Computed values

ordered AlTe₀.₅Se₀.₅ [R3m] by LDA (VWN) -> calculated smallest valence-to-conduction band gap at the same k-point 1.086 eV
perovskite VSrO₃, -1.2% (110) biaxial strain by PBEsol -> electronic DOS in a window of about ±0.2 eV centered on the Fermi energy 0.304 states/eV per atom, maximum spin magnetic moment on a single atom 0.000 μB, strain energy 4.366 meV per atom, mean in-plane stress σ_∥ (positive = tensile) -5.071 GPa